{"compound": "Y2Cu4GaAl3", "space_group": "P-4m2", "method": "r2SCAN", "enthalpy of formation [eV/atom]": -0.4}
{"compound": "AuCaSr2", "space_group": "Cmcm", "method": "r2SCAN", "enthalpy of formation [eV/atom]": -0.4}
{"compound": "Ga5Cu3Ca", "space_group": "Cmcm", "method": "r2SCAN", "enthalpy of formation [eV/atom]": -0.2}
{"compound": "PtPd4Ti", "space_group": "C2/m", "method": "r2SCAN", "enthalpy of formation [eV/atom]": -0.5}
{"compound": "CuPt4Ca2Ge3", "space_group": "P-4m2", "method": "r2SCAN", "enthalpy of formation [eV/atom]": -0.8}
{"compound": "CrPtLi4O6", "space_group": "C2", "method": "r2SCAN", "enthalpy of formation [eV/atom]": -1.9}
{"compound": "Zr5Fe2Pd", "space_group": "I4/mcm", "method": "r2SCAN", "enthalpy of formation [eV/atom]": -0.2}
{"compound": "AgRhY3", "space_group": "C2/m", "method": "r2SCAN", "enthalpy of formation [eV/atom]": -0.5}
{"compound": "Na2MnSiO4(CO3)", "space_group": "P21/m", "method": "r2SCAN+U", "enthalpy of formation [eV/atom]": -2.2}
{"compound": "Sc3MgO", "space_group": "Cmcm", "method": "r2SCAN", "enthalpy of formation [eV/atom]": -1.3}
{"compound": "Sr3Pd8Au", "space_group": "R-3m", "method": "r2SCAN", "enthalpy of formation [eV/atom]": -0.6}
{"compound": "In2Pt2Pd3", "space_group": "C2/m", "method": "r2SCAN", "enthalpy of formation [eV/atom]": -0.5}